Simulation summary

formula	symmetry	case	theory	result
Mg4Te3S	Pmm2	P on S's site	the study of a defect (r²SCAN+rVV10, against HSE06's band edges, with one trapped carrier's self-interaction removed)	defect formation energy (DFE) with E<sub>F</sub> at the center of the band gap, under defect-favoring growth conditions 0.54 eV; mid-gap defect formation energy minimised over sites and allowed chemical potentials 0.54 eV
Ti5Sn3	P63/mcm	(10-12) surface	LDA	electron work function 4.43 eV
Zr<sub>2</sub>TcTl	P4/mmm, no. 123	-	r²SCAN	D<sub>calc</sub> 9.91 g cm⁻³; formation energy ΔE<sub>cp</sub> relative to the most competing phases -6 meV/atom; cohesive energy 5.25 eV atom⁻¹; D(E<sub>F</sub>) 0.35 per eV per atom
In<sub>2</sub>AlN<sub>3</sub>	Cmc2<sub>1</sub>, no. 36	-	evGW0 from r²SCAN	lowest direct quasiparticle bandgap at the evGW₀ level 2.34 eV